DFT results

At the PBEsol level, a (100)-oriented surface of tetragonal UAsTe in P4/nmm, No. 129 (6.1 Å film) shows a WF of 3.8 eV.
At the PBEsol level, a (0001)-oriented surface of rhombohedral Fe4CoGa2 in R-3m, No. 166 (17.4 Å film) shows a WF of 4.4 eV.
At the r2SCAN+D3(BJ)-ATM level, a (110)-oriented surface of tetragonal AgCu4Zn5 in P4/mmm, No. 123 (8.1 Å film) shows a WF of 4.6 eV.
According to HSE06, a (110)-oriented surface of cubic MnRh2Ga in Fm-3m, No. 225 (4.2 Å film) has a WF of 4.6 eV.
At the HSE12s level, a (010)-oriented surface of orthorhombic ordered In0.8Ga0.2Te in Immm, No. 71 (12.3 Å film) shows a WF of 4.5 eV.
According to HISS, a (11-20)-oriented surface of rhombohedral Zr4CuC2N in R-3m, No. 166 (8.2 Å film) has a WF of 3.0 eV.
At the PBEsol level, a (100)-oriented surface of tetragonal Ce2Pd2Pb in P4/mbm, No. 127 (7.8 Å film) shows a WF of 2.9 eV.
At the HSE06 level, a (010)-oriented surface of orthorhombic NbW4Mo in Amm2, No. 38 (9.5 Å film) (remark: doubtful: the cells may differ in a second way, such as a distortion that only some of them made, so their differences needn't come from the stated change) shows a WF of 4.3 eV.
According to HSE06, a (110)-oriented surface of tetragonal CaYS2 in P4/mmm, No. 123 (5.5 Å film) has a WF of 2.0 eV.
According to r2SCAN, a (100)-oriented surface of tetragonal ZrRhAg2 in I4/mmm, No. 139 (5.7 Å film) has a WF of 4.4 eV.
At the WC level, a (110)-oriented surface of tetragonal GaGe2Bi in I-42d, No. 122 (6.4 Å film) shows a WF of 4.4 eV.
At the v2-sregTM level, a (110)-oriented surface of tetragonal TaW4Ir5 in P4/mmm, No. 123 (5.9 Å film) shows a WF of 4.9 eV.
At the LDA level, a slab cut parallel to the (0001) plane of Co3Pd (about 8 Å thick) shows a WF of 5.4 eV.
According to PBEsol, a (10-10)-oriented surface of hexagonal TaNiSi in P-62m, No. 189 (15.9 Å film) has a WF of 4.0 eV.
At the r2SCAN level, a (100)-oriented surface of tetragonal SrAu2Ag2 in I4/mmm, No. 139 (8.3 Å film) shows a WF of 3.5 eV.
At the r2SCAN level, a (001)-oriented surface of triclinic Ti4Nb2Mo in P-1, No. 2 (6.0 Å film) shows a WF of 3.9 eV.
According to r2SCAN+D3(BJ)-ATM, a (11-20)-oriented surface of hexagonal ScZrSnC in P-6m2, No. 187 (6.7 Å film) has a WF of 3.1 eV.
At the BEEF-vdW level, a (001)-oriented surface of orthorhombic ZrNb2Mo2 in Cmcm, No. 63 (9.3 Å film) shows a WF of 4.6 eV.
According to PBEsol, the (001) surface of AuAl8 in I4/mmm (4.0 Å film) has a WF of 4.4 eV.
According to WC, the (001) surface of ScTiSi in P4/nmm (7.2 Å film) has a WF of 3.1 eV.
According to HSE06, a (0001)-oriented surface of rhombohedral IrCo2Al4 in R-3m, No. 166 (6.5 Å film) has a WF of 4.4 eV.
According to r2SCAN+SOC, a (001)-oriented surface of body-centered cubic Ta (11.5 Å film) has a WF of 3.8 eV. As measured, it has a work function of 4.15 eV (single crystal, (001) face).
According to PBEsol, a slab cut parallel to the (11-20) plane of SrPdSb (about 9 Å thick (on the ordered crystal's own axes), with P for the outermost Sb) has a WF of 3.4 eV.
According to TASK, I substituting for S (next to 2 Mo and 1 Ta) in a sheet of TaMoS2Se2 (1 in 12) (remark: doubtful) has a WF of 5.5 eV.